First-principles data

YWN3 [Cmcm], evaluated at temperature T = 300 K | r²SCAN | κ-weighted median phonon group velocity for transport along the most conductive direction 2.7 km s⁻¹ | median lifetime of the phonons responsible for heat conduction along the easiest heat-flow direction 15 ps
In3AsS3 [Cm] | r2SCAN and r2SCAN+rVV10 (remark: signs depend on the cell's orientation) | r42 (ionic) 4.34 pm/V | r11 (ionic) -0.09 pm/V | r23 (ionic) 0.52 pm/V | r62 (ionic) -1.26 pm/V | r53 (ionic) 0.21 pm/V | r51 (ionic) -0.22 pm/V
HgZn3O4 [Pmn21] | r²SCAN | vibrational Helmholtz energy A_vib at 50 K 53 meV/atom | vibrational Helmholtz energy A_vib at 100 K 49 meV/atom | vibrational Helmholtz energy A_vib at 200 K 35 meV/atom | vibrational Helmholtz energy A_vib at 298 K 12 meV/atom | vibrational Helmholtz energy A_vib at 600 K -96 meV/atom | vibrational Helmholtz energy A_vib at 1000 K -296 meV/atom
γ-CuTi-type ZrAg | r²SCAN | ħΩ_p 4.5 eV | rms electron speed at EF 0.53 ×10⁶ m/s | logarithmic moment ωln of the Eliashberg function 14 meV | λ-weighted rms phonon frequency √⟨ω²⟩ 17 meV | electron-phonon coupling constant λ times mean square phonon energy 80 meV² | phonon energy at which the cumulative electron-phonon coupling λ(ω) reaches half its total 15 meV
Zr4C3N [Pm-3m] | r²SCAN | phonon energy ħω below which 50% of the resistivity ρ(77 K) arises 21 meV
Ba2CoB6O12 [R-3] | r2SCAN+U | centroid of the Ba-projected phonon DOS 101 cm^-1 | centroid of the Co-projected phonon DOS 193 cm^-1 | centroid of the B-projected phonon DOS 908 cm^-1 | centroid of the O-projected phonon DOS 522 cm^-1
gamma-Li3PS4 | r²SCAN (remark: without LO-TO splitting) | highest phonon wavenumber at q = 0 (without LO–TO splitting) 561 cm^-1
CaZnGe [P63/mmc] | HSE06 + SOC | undoped electrical conductivity over relaxation time along the a axis at 300 K 14 ×10¹⁸ per Ω m s | undoped electrical conductivity over relaxation time along the a axis at 600 K 20 ×10¹⁸ per Ω m s | undoped electrical conductivity over relaxation time along the a axis at 900 K 29 ×10¹⁸ per Ω m s | intrinsic σ/τ along c at 300 K 9.1 ×10¹⁸ per Ω m s | intrinsic σ/τ along c at 600 K 12 ×10¹⁸ per Ω m s | intrinsic σ/τ along c at 900 K 16 ×10¹⁸ per Ω m s